First-principles data

| compound | symmetry | case | method | result | observed |
|---|---|---|---|---|---|
| KTiTaO5 | Pnma | - | PBEsol | E_form -2.86 eV per atom | - |
| CaMn2F6 | P42/mnm | - | r²SCAN | shear modulus G 27 GPa; E-modulus 74 GPa | - |
| Hg4Cd6SnSe12 | P-42m | - | r²SCAN+rVV10 | total magnetic moment per atom 0.00 Bohr magnetons per atom | - |
| TbNiGe2(001) surface | Cmcm | spin-unpolarized | r²SCAN | surface energy 1.08 J/m2 | - |
| Y2GeO5 | C2/c | - | HSE06, of the electrons alone, at long wavelengths | birefringence Δn 0.020; refr. index 1.773 | Y2GeO5 (phase not stated): refractive index 1.848 |
| YAg4Ga3(SO4)8 | C2/m | - | r²SCANh | calculated E_gap 4.43 eV | - |
| CuHg2InS4 | I-4 | - | r²SCAN | atomic volume 23.5 Å³/atom | - |
| HgCd2Te3 | Cc | - | HSE06 | calculated minimum direct band gap 1.01 eV | - |